Computed values

With DFT-r2SCAN, we obtain for an O atom (bonded to 3 Ga; 3.18 Å from the defect) at an O vacancy (charge +2; the missing O was bonded to 3 Ga; nearest metals Ga at 2.1 Å, Ga at 2.4 Å, Ga at 3.0 Å, Ga at 3.1 Å and Ga at 3.6 Å) in amorphous In-Ga-O with In:Ga = 1:5 (remark: not checked against measurements; a learned potential made the glass; includes a lasting rearrangement of the glass; without the cell's charged background, about 0.2 eV higher per unit of positive charge; with the core hole its sign may differ) an initial-state O 1s core-level shift (CLS) from the mean O binding energy in the defect-free film of -0.55 eV and an O 1s binding energy shift in the initial-state approximation, relative to the same atom without the defect of -0.48 eV.
With r²SCAN+rVV10, we obtain for an O atom (in HO2; bonded to H and O; donating an H bond to S) of reacted O3 (split into HO2 (with H from the slab, on S) and HOS (with SH from the slab, on Zn)) on zinc-blende ZnS(110) with one H₂S per top-layer Zn, one third dissociated to SH + H (surface coverage 0.82 nm⁻²) (remark: the surface is metastable, as it has a lower form; other products may be lower) a d(O–H) of 1.02 angstrom, a d(O–O) of 1.46 angstrom, a H···S distance as donor D in D–H···S of 2.01 angstrom and a z coordinate relative to the highest non-hydrogen atom of the slab without adsorbate of 1.1 angstrom.
With DFT-HSE06, we obtain for the F-Cd pair (Fᵢ–Cd_{Ga}) in GaN (global-minimum configuration found for each charge state) (remark: the spin is unsure; not checked against measurements) a (0/-1) charge transition level above the VBM at -1.5% hydrostatic volume change of 0.901 eV, a (0/-1) charge transition level above the VBM at +1.5% hydrostatic volume change of 1.004 eV, a (0/-1) charge transition level above the VBM at -2% biaxial strain in the (001) plane of 1.017 eV, a (0/-1) charge transition level above the VBM at +2% biaxial strain in the (001) plane of 0.756 eV, a thermodynamic transition level (0/-1) relative to the valence band maximum, uniaxial stress along [100] giving -1% strain, energetically preferred orientation of 0.928 eV and a thermodynamic transition level (0/-1) relative to the valence band maximum, uniaxial stress along [100] giving +1% strain, energetically preferred orientation of 0.904 eV.
Calculations on the aqueous-phase hydrolysis of the Si-Ge linkage by H₃O⁺ in the SiH(GeH₃)(OH)-GeH₃ cluster representing SiGe (3 additional explicit water molecules, 1 M etchant, direct pathway without adduct formation) with ωB97M-V/C-PCM//B3LYP-D4 (remark: this method missed its lab check; probably too high, as the hydronium must stay beside the bond; ωB97M-V's barriers for Ge and SiGe are far above those from measured etch rates) yield a Gibbs free energy barrier at 25 °C (largest rise from the reactants or any preceding minimum) of 162.0 kJ/mol and a log10 of the reaction rate per bond in 1/s from the Eyring equation at 25 °C with 1 M etchant of -15.6.
Calculations on the H-Si pair (Hᵢ–Si_{Sb}) in GaSb (charge 0, C3v symmetry, local vibrational mode: the highest of 4, mainly a stretch of Si-H) with DFT-r2SCAN (remark: rough, as the stretch pulls hard on its neighbours) yield a harmonic frequency of 1893 1/cm, a harmonic vibrational frequency (64-site supercell, single k-point) of 1898 1/cm and a harmonic vibrational frequency of the deuterated defect (H → D) of 1351 1/cm.
With G0W0@ωB97X-D3(BJ)//ωB97X-D3(BJ), we obtain for gaseous SiCl3(iPr-amd) (name: trichloro(N,N'-diisopropylacetamidinato)silane) a negative of the energy of occupied level 19 relative to vacuum, counted from the highest, degenerate levels grouped of 16.4 eV, a negative of the energy of occupied level 20 relative to vacuum, counted from the highest, degenerate levels grouped of 16.6 eV, a negative of the energy of occupied level 21 relative to vacuum, counted from the highest, degenerate levels grouped of 17.7 eV, a negative of the energy of occupied level 22 relative to vacuum, counted from the highest, degenerate levels grouped of 18.8 eV and a negative of the energy of occupied level 23 relative to vacuum, counted from the highest, degenerate levels grouped of 19.5 eV.
Calculations on an O atom (bonded to 2 Ga and 1 Zn; 2.49 Å from the defect) at an O vacancy (charge +2; the missing O was bonded to 3 Ga and 1 Zn; nearest metals Zn at 2.3 Å, Ga at 2.4 Å, Ga at 2.5 Å, Ga at 2.6 Å and Ga at 3.2 Å) in amorphous Ga-Zn-O with Ga:Zn = 5:1 with DFT-r2SCAN (remark: not checked against measurements; a learned potential made the glass; includes a lasting rearrangement of the glass; without the cell's charged background, about 0.2 eV higher per unit of positive charge; with the core hole its sign may differ) yield an initial-state O 1s core-level shift (CLS) from the mean O binding energy in the defect-free film of 0.28 eV and an O 1s binding energy shift in the initial-state approximation, relative to the same atom without the defect of 0.18 eV.
Calculations on the Sn-Be pair (Sn_{Ga}–Be_{Ga}) in GaAs (Cs geometry, charge q = 0) with HSE06 at r²SCAN's lattice yield a ⟨d(Be–As)⟩ (defect Be, 4 neighbors, 64-site cell, 1 k-point) of 2.283 angstrom.